HfNiSi$_2$ (hafnium nickel silicide) (No. 129) by HISS → density of states N(E) averaged over approximately E$_F$ ± 0.4 eV 0.391 states/eV per atom
rock-salt ScS (Fm-3m), Na substituting for Sc, 1 in 16 by optB88-vdW → density of states N(E) averaged over approximately E$_F$ ± 0.4 eV 0.524 states/eV per atom
enargite-type Cu$_3$SbS$_4$ by r2SCAN+SOC → density of states N(E) averaged over approximately E$_F$ ± 0.4 eV 0.207 states/eV per atom
A15 Mo$_3$Sn, $\mathrm{Ga_{Sn}}$, 1 in 8 by HSE06 → density of states N(E) averaged over approximately E$_F$ ± 0.4 eV 0.447 states/eV per atom
Mg$_3$TiRh$_4$ intermetallic (No. 123), $\mathrm{Pd_{Rh}}$, 1 in 16 by r²SCAN → density of states N(E) averaged over approximately E$_F$ ± 0.4 eV 0.355 states/eV per atom
CaMg$_{14}$Zr intermetallic (No. 123) by GGA-PBEsol → density of states N(E) averaged over approximately E$_F$ ± 0.4 eV 0.583 states/eV per atom
Sc4SnBiN2 (P-6m2), neutral Bi-on-Sn antisite, 32-atom cell by HSEsol → density of states N(E) averaged over approximately E$_F$ ± 0.4 eV 0.396 states/eV per atom
Sr3Cu4As4 (P-3m1), La substituting for Sr (site 2 of 2), 1 in 9 by vdW-DF3-opt1 → density of states N(E) averaged over approximately E$_F$ ± 0.4 eV 0.360 states/eV per atom
SrPt$_4$Ge$_2$ (strontium platinum germanide) (No. 136) by r²SCAN → density of states N(E) averaged over approximately E$_F$ ± 0.4 eV 0.398 states/eV per atom
Hf$_2$Ti$_2$Al$_3$ intermetallic (No. 65), $\mathrm{V_{Hf}}^{0}$, 28-atom cell by HSE06 → density of states N(E) averaged over approximately E$_F$ ± 0.4 eV 0.506 states/eV per atom
Ba2ScSnO6 (Fm-3m), neutral H interstitial, 30-atom cell by r²SCAN → density of states N(E) averaged over approximately E$_F$ ± 0.4 eV 0.594 states/eV per atom
TiRuSi (titanium ruthenium silicide) (No. 62), $\mathrm{Nb_{Ti}}$, 1 in 8 by MS1 → density of states N(E) averaged over approximately E$_F$ ± 0.4 eV 0.468 states/eV per atom
Hf$_3$Zr$_4$TiN$_8$ (hafnium zirconium titanium nitride) (No. 166) by OFR2 → density of states N(E) averaged over approximately E$_F$ ± 0.4 eV 0.343 states/eV per atom
Fe$_3$Co$_2$Pt$_7$Ni$_2$ intermetallic (No. 123) by r²SCAN → density of states N(E) averaged over approximately E$_F$ ± 0.4 eV 0.822 states/eV per atom, spin polarization near the Fermi level -60.92 %, Hill shear modulus 95.74 GPa, VRH-averaged elastic modulus E 251.4 GPa, elastic stiffness c11 407.4 GPa, elastic stiffness c12 102.5 GPa
Ti$_3$GaC (titanium gallium carbide) (No. 65), $\mathrm{V_{Ga}}^{0}$, 30-atom cell by r²SCAN → density of states N(E) averaged over approximately E$_F$ ± 0.4 eV 0.696 states/eV per atom
Ta$_3$W$_4$ intermetallic (No. 139) by HSE06 → density of states N(E) averaged over approximately E$_F$ ± 0.4 eV 0.506 states/eV per atom